Computed values

When As on Si's site next to Hf on Si's site in α-quartz SiO2 (P3221) (charge 0, spin 1/2, about C1 symmetry, nucleus: As with 4 O at 1.72 to 1.86 Å, part of the defect and with the most spin) is calculated with DD-PBE0 on HSE06 geometries (remark: this charge is never the stable one), the quadrupole coupling constant e²qQ/h of ⁷⁵As is -115 MHz and the net spin within the atom's Voronoi cell is 0.448 electrons.
When a boron–gallium defect pair (B_Ga–Ga_As) in zinc-blende AsGa (F-43m, cubic) (charge -1, spin 1/2, about Cs symmetry, nucleus: As with 4 Ga at 2.46 Å, 8.01 Å from the atom with the most spin, mean of 2 alike) is calculated with HSE (remark: rough, as it's sensitive to the k-mesh), the quadrupole coupling constant e²qQ/h of ⁷⁵As is -7.66 MHz and the nuclear quadrupole coupling asymmetry η is 0.72.